DFT results

compound	space group	method	result
Zr2Hf3Ge3	P6_3/mcm	r²SCAN	interband imaginary permittivity ε″ at 0.5 eV 44; interband imaginary permittivity ε″ at 0.75 eV 34; interband imaginary permittivity ε″ at 1 eV 25; interband imaginary permittivity ε″ at 1.25 eV 20; interband imaginary permittivity ε″ at 1.5 eV 20; interband imaginary permittivity ε″ at 2 eV 24
Sn2AuGeTe4	P2/m	r2SCAN+rVV10	interband imaginary permittivity ε″ at 3 eV 15; interband imaginary permittivity ε″ at 5 eV 3.3
In4Au2Sr3	C2/m	r²SCAN	interband imaginary permittivity ε″ at 0.5 eV 45; interband imaginary permittivity ε″ at 0.75 eV 25; interband imaginary permittivity ε″ at 1 eV 21; interband imaginary permittivity ε″ at 1.25 eV 23; interband imaginary permittivity ε″ at 1.5 eV 30; interband imaginary permittivity ε″ at 2 eV 21
Ga3La2Ca	P4/mmm	r²SCAN	interband imaginary permittivity ε″ at 0.5 eV 44; interband imaginary permittivity ε″ at 0.75 eV 36; interband imaginary permittivity ε″ at 1 eV 31; interband imaginary permittivity ε″ at 1.25 eV 30; interband imaginary permittivity ε″ at 1.5 eV 29; interband imaginary permittivity ε″ at 2 eV 30
PtRh2Sb	Immm	r²SCAN	interband imaginary permittivity ε″ at 0.5 eV 44; interband imaginary permittivity ε″ at 0.75 eV 38; interband imaginary permittivity ε″ at 1 eV 34; interband imaginary permittivity ε″ at 1.25 eV 39; interband imaginary permittivity ε″ at 1.5 eV 36; interband imaginary permittivity ε″ at 2 eV 25
Mg4La3Sr	Pmmm	r²SCAN	interband imaginary permittivity ε″ at 3 eV 9.2; interband imaginary permittivity ε″ at 5 eV 3.9
In2Sc2S	R-3m	r²SCAN	interband imaginary permittivity ε″ at 3 eV 12; interband imaginary permittivity ε″ at 5 eV 4.6
Zr4InGe7	I-4m2	r²SCAN	interband imaginary permittivity ε″ at 0.5 eV 40; interband imaginary permittivity ε″ at 0.75 eV 36; interband imaginary permittivity ε″ at 1 eV 38; interband imaginary permittivity ε″ at 1.25 eV 35; interband imaginary permittivity ε″ at 1.5 eV 34; interband imaginary permittivity ε″ at 2 eV 27
Rh3Cu3S8	R-3m	r²SCAN	interband imaginary permittivity ε″ at 3 eV 13; interband imaginary permittivity ε″ at 5 eV 3.9
Zn3Ir2Ca	Cmcm	r²SCAN	interband imaginary permittivity ε″ at 0.5 eV 78; interband imaginary permittivity ε″ at 0.75 eV 37; interband imaginary permittivity ε″ at 1 eV 20; interband imaginary permittivity ε″ at 1.25 eV 14; interband imaginary permittivity ε″ at 1.5 eV 13; interband imaginary permittivity ε″ at 2 eV 12
GaIrRhNb	I-4m2	r²SCAN	interband imaginary permittivity ε″ at 0.5 eV 45; interband imaginary permittivity ε″ at 0.75 eV 34; interband imaginary permittivity ε″ at 1 eV 28; interband imaginary permittivity ε″ at 1.25 eV 27; interband imaginary permittivity ε″ at 1.5 eV 27; interband imaginary permittivity ε″ at 2 eV 23
Ca5Pt2Au2	Cmce	r²SCAN	interband imaginary permittivity ε″ at 0.5 eV 52; interband imaginary permittivity ε″ at 0.75 eV 41; interband imaginary permittivity ε″ at 1 eV 36; interband imaginary permittivity ε″ at 1.25 eV 21; interband imaginary permittivity ε″ at 1.5 eV 16; interband imaginary permittivity ε″ at 2 eV 11
Rh2La2H5	Imma	r²SCAN	interband imaginary permittivity ε″ at 3 eV 7.4; interband imaginary permittivity ε″ at 5 eV 6.0
ordered NiIn0.5Ga0.5	P6_3/mmc	r²SCAN	interband imaginary permittivity ε″ at 0.5 eV 46; interband imaginary permittivity ε″ at 0.75 eV 13; interband imaginary permittivity ε″ at 1 eV 7.9; interband imaginary permittivity ε″ at 1.25 eV 16; interband imaginary permittivity ε″ at 1.5 eV 12; interband imaginary permittivity ε″ at 2 eV 14
Ni2YGeSi	I4mm	r²SCAN	interband imaginary permittivity ε″ at 3 eV 10; interband imaginary permittivity ε″ at 5 eV 8.4
AcAsO	Cmcm	r²SCAN	interband imaginary permittivity ε″ at 3 eV 3.5; interband imaginary permittivity ε″ at 5 eV 8.0